First-principles data

NiGaSnSiO6 [R3] by DFT-r2SCAN -> net spin moment 0.2 Bohr magnetons per atom
WCo5(10-10) [P-62m], 15.1 Å film by DFT-PBEsol -> net spin moment 0.7 Bohr magnetons per atom